Relaxed structures from a DFT study of O2 adsorbed on Ir(211) precovered with 1.6 (Cp) per nm²

They can include metastable forms and reference structures, such as a clean host or a free molecule. Learned potentials proposed many of the starting structures, and made any amorphous part.

A slab (C15H15Ir120O2), relaxed in rev-vdW-DF2 with the first 60 atoms held:
152
Lattice="13.643 0 0 -2.7286 13.3674 0 0 0 25" pbc="T T F"
Ir 6.822 0 6
Ir -0.273 1.337 6
Ir 6.276 2.674 6
Ir -0.819 4.01 6
Ir 5.73 5.347 6
Ir -1.364 6.684 6
Ir 5.184 8.02 6
Ir -1.91 9.357 6
Ir 4.639 10.694 6
Ir -2.456 12.031 6
Ir 2.183 0.446 6.788
Ir 8.732 1.782 6.788
Ir 1.637 3.119 6.788
Ir 8.186 4.456 6.788
Ir 1.091 5.792 6.788
Ir 7.64 7.129 6.788
Ir 0.546 8.466 6.788
Ir 7.094 9.803 6.788
Ir 0 11.139 6.788
Ir 6.549 12.476 6.788
Ir 11.187 0.891 7.575
Ir 4.093 2.228 7.575
Ir 10.642 3.565 7.575
Ir 3.547 4.901 7.575
Ir 10.096 6.238 7.575
Ir 3.002 7.575 7.575
Ir 9.55 8.912 7.575
Ir 2.456 10.248 7.575
Ir 9.004 11.585 7.575
Ir 1.91 12.922 7.575
Ir 0 0 8.363
Ir 6.549 1.337 8.363
Ir -0.546 2.674 8.363
Ir 6.003 4.01 8.363
Ir -1.091 5.347 8.363
Ir 5.457 6.684 8.363
Ir -1.637 8.02 8.363
Ir 4.912 9.357 8.363
Ir -2.183 10.694 8.363
Ir 4.366 12.031 8.363
Ir 9.004 0.446 9.151
Ir 1.91 1.782 9.151
Ir 8.459 3.119 9.151
Ir 1.364 4.456 9.151
Ir 7.913 5.792 9.151
Ir 0.819 7.129 9.151
Ir 7.367 8.466 9.151
Ir 0.273 9.803 9.151
Ir 6.822 11.139 9.151
Ir -0.273 12.476 9.151
Ir 4.366 0.891 9.938
Ir 10.914 2.228 9.938
Ir 3.82 3.565 9.938
Ir 10.369 4.901 9.938
Ir 3.274 6.238 9.938
Ir 9.823 7.575 9.938
Ir 2.729 8.912 9.938
Ir 9.277 10.248 9.938
Ir 2.183 11.585 9.938
Ir 8.732 12.922 9.938
Ir 6.796 0 10.724
Ir 13.348 1.332 10.732
Ir 6.25 2.663 10.729
Ir 12.801 4.001 10.725
Ir 5.703 5.343 10.717
Ir 12.25 6.675 10.718
Ir 5.154 8.009 10.718
Ir 11.706 9.355 10.717
Ir 4.62 10.695 10.714
Ir 11.16 12.035 10.728
Ir 2.161 0.451 11.478
Ir 8.713 1.766 11.476
Ir 1.616 3.101 11.479
Ir 8.163 4.444 11.452
Ir 1.06 5.779 11.455
Ir 7.611 7.125 11.452
Ir 0.516 8.463 11.455
Ir 7.065 9.804 11.465
Ir -0.024 11.144 11.454
Ir 6.517 12.478 11.487
Ir 2.472 10.256 12.233
Ir 11.19 0.879 12.287
Ir 4.094 2.224 12.286
Ir 10.653 3.552 12.283
Ir 3.555 4.885 12.277
Ir 10.088 6.264 12.291
Ir 2.998 7.592 12.279
Ir 9.551 8.916 12.274
Ir 9.013 11.585 12.322
Ir 1.918 12.922 12.316
Ir 0.002 0.004 13.134
Ir 6.552 1.339 13.13
Ir -0.543 2.67 13.131
Ir 5.997 4.008 13.122
Ir 12.542 5.35 13.138
Ir 5.452 6.671 13.146
Ir -1.62 8.02 13.101
Ir 4.897 9.348 13.124
Ir -2.17 10.698 13.112
Ir 4.351 12.027 13.116
Ir 8.414 3.145 13.757
Ir 1.315 4.488 13.761
Ir 7.884 5.785 13.771
Ir 0.808 7.131 13.778
Ir 7.312 8.442 13.753
Ir 0.253 9.793 13.77
Ir 6.796 11.101 13.768
Ir -0.279 12.439 13.766
Ir 8.941 0.439 13.902
Ir 1.847 1.77 13.911
Ir 10.266 4.877 14.491
Ir 3.176 6.232 14.497
Ir 4.289 0.865 14.553
Ir 10.816 2.25 14.562
Ir 3.723 3.591 14.557
Ir 9.784 7.522 14.63
Ir 2.658 8.875 14.589
Ir 9.233 10.196 14.559
Ir 2.11 11.531 14.584
Ir 8.638 12.888 14.563
C 9.113 0.497 16.083
C 2.061 1.81 16.097
H -1.5 8.502 16.193
C 11.061 8.576 16.282
O 3.005 9.584 16.346
O 2.708 11.031 16.338
C 3.162 0.832 16.387
C 9.749 1.821 16.385
C 2.676 3.148 16.387
C 10.331 9.862 16.367
C 7.465 12.868 16.372
H 8.107 0.296 16.473
H 1.06 1.6 16.495
C 8.868 8.039 16.638
C 8.936 9.526 16.59
C 11.428 0.186 16.66
C 4.384 1.545 16.655
C 11.151 1.635 16.663
H 9.164 2.672 16.736
C 4.082 2.986 16.657
H 2.078 3.989 16.74
C 10.204 7.509 16.722
H 10.831 10.774 16.697
H 7.218 11.863 16.712
H 0.232 13.187 16.738
H 7.969 7.491 16.916
H 10.514 6.544 17.117
H 5.255 1.121 17.157
H 11.788 2.356 17.176
H 4.712 3.721 17.159
H 8.225 10.132 17.153
H 9.55 13.121 17.19

A slab (C15H15Ir120O2), relaxed in rev-vdW-DF2 with the first 60 atoms held:
152
Lattice="13.643 0 0 -2.7286 13.3674 0 0 0 25" pbc="T T F"
Ir 6.822 0 6
Ir -0.273 1.337 6
Ir 6.276 2.674 6
Ir -0.819 4.01 6
Ir 5.73 5.347 6
Ir -1.364 6.684 6
Ir 5.184 8.02 6
Ir -1.91 9.357 6
Ir 4.639 10.694 6
Ir -2.456 12.031 6
Ir 2.183 0.446 6.788
Ir 8.732 1.782 6.788
Ir 1.637 3.119 6.788
Ir 8.186 4.456 6.788
Ir 1.091 5.792 6.788
Ir 7.64 7.129 6.788
Ir 0.546 8.466 6.788
Ir 7.094 9.803 6.788
Ir 0 11.139 6.788
Ir 6.549 12.476 6.788
Ir 11.187 0.891 7.575
Ir 4.093 2.228 7.575
Ir 10.642 3.565 7.575
Ir 3.547 4.901 7.575
Ir 10.096 6.238 7.575
Ir 3.002 7.575 7.575
Ir 9.55 8.912 7.575
Ir 2.456 10.248 7.575
Ir 9.004 11.585 7.575
Ir 1.91 12.922 7.575
Ir 0 0 8.363
Ir 6.549 1.337 8.363
Ir -0.546 2.674 8.363
Ir 6.003 4.01 8.363
Ir -1.091 5.347 8.363
Ir 5.457 6.684 8.363
Ir -1.637 8.02 8.363
Ir 4.912 9.357 8.363
Ir -2.183 10.694 8.363
Ir 4.366 12.031 8.363
Ir 9.004 0.446 9.151
Ir 1.91 1.782 9.151
Ir 8.459 3.119 9.151
Ir 1.364 4.456 9.151
Ir 7.913 5.792 9.151
Ir 0.819 7.129 9.151
Ir 7.367 8.466 9.151
Ir 0.273 9.803 9.151
Ir 6.822 11.139 9.151
Ir -0.273 12.476 9.151
Ir 4.366 0.891 9.938
Ir 10.914 2.228 9.938
Ir 3.82 3.565 9.938
Ir 10.369 4.901 9.938
Ir 3.274 6.238 9.938
Ir 9.823 7.575 9.938
Ir 2.729 8.912 9.938
Ir 9.277 10.248 9.938
Ir 2.183 11.585 9.938
Ir 8.732 12.922 9.938
Ir 6.791 0.005 10.723
Ir 13.344 1.34 10.725
Ir 6.255 2.671 10.723
Ir 12.803 4.007 10.731
Ir 5.704 5.338 10.727
Ir 12.255 6.674 10.728
Ir 5.155 8.01 10.718
Ir 11.705 9.347 10.718
Ir 4.619 10.69 10.71
Ir 11.159 12.027 10.719
Ir 2.156 0.448 11.452
Ir 8.705 1.786 11.481
Ir 1.613 3.126 11.479
Ir 8.167 4.44 11.475
Ir 1.073 5.777 11.478
Ir 7.62 7.119 11.453
Ir 0.518 8.451 11.455
Ir 7.06 9.798 11.456
Ir -0.029 11.132 11.455
Ir 6.516 12.479 11.464
Ir 2.469 10.242 12.23
Ir 11.195 0.89 12.321
Ir 4.1 2.245 12.283
Ir 10.645 3.556 12.287
Ir 3.546 4.907 12.286
Ir 10.109 6.225 12.283
Ir 3.005 7.574 12.31
Ir 9.542 8.939 12.29
Ir 9.004 11.59 12.272
Ir 1.918 12.902 12.281
Ir 6.541 1.341 13.139
Ir -0.543 2.675 13.138
Ir 6.002 4.012 13.128
Ir -1.088 5.343 13.127
Ir 5.454 6.683 13.125
Ir 4.898 9.346 13.123
Ir -2.169 10.695 13.103
Ir 4.351 12.021 13.125
Ir -2.727 13.365 13.103
Ir -1.635 8.023 13.151
Ir 8.971 0.407 13.765
Ir 1.885 1.734 13.76
Ir 7.868 5.821 13.757
Ir 0.791 7.16 13.766
Ir 7.341 8.458 13.771
Ir 0.242 9.802 13.771
Ir 6.771 11.117 13.751
Ir -0.275 12.472 13.779
Ir 8.393 3.115 13.9
Ir 1.302 4.438 13.909
Ir 4.275 0.858 14.501
Ir 9.724 7.551 14.489
Ir 10.818 2.195 14.56
Ir 3.744 3.505 14.562
Ir 10.272 4.926 14.563
Ir 3.187 6.233 14.55
Ir 2.64 8.933 14.578
Ir 9.235 10.195 14.63
Ir 2.103 11.589 14.588
Ir 8.685 12.869 14.559
C 8.563 3.173 16.079
C 1.505 4.487 16.093
H -2.068 11.156 16.219
O 2.982 9.623 16.336
O 2.697 11.068 16.345
C 10.492 11.237 16.298
C 9.642 2.174 16.366
C 2.602 3.506 16.39
C 9.203 4.496 16.383
C 2.123 5.823 16.38
C 9.771 12.528 16.375
H 7.557 2.977 16.47
H 0.502 4.281 16.49
C 8.291 10.717 16.632
C 8.372 12.203 16.587
H 13.003 0.072 16.706
H 9.393 1.168 16.702
H 2.389 2.498 16.748
C 10.878 2.857 16.658
C 3.825 4.217 16.662
C 10.603 4.306 16.663
H 8.618 5.346 16.735
C 3.528 5.659 16.655
H 1.531 6.673 16.721
C 9.622 10.177 16.729
H 7.385 10.176 16.897
H 9.92 9.208 17.126
H 7.665 12.814 17.149
H 11.726 2.421 17.189
H 4.692 3.797 17.173
H 11.241 5.024 17.179
H 4.156 6.397 17.155
